Simulation summary

chlorine-passivated Si(100)-2×1 surface with one chlorine atom on each dimer atom, etch step Cl(g) → Cl (on the site's own Si), with the surface's Ge-Si parted (the first reaction of Cl• near the Si-Si back bond of (*Ge)(*Si)SiCl2; once the site has reacted with 1 Cl2; Ge in place of one of the site's Si neighbours), 1.18 nm² cell by r²SCAN+rVV10 (remark: includes the strain of a crowded layer) -> Si-Cl distance at the transition state (a bond that the reaction forms) 3.35 Å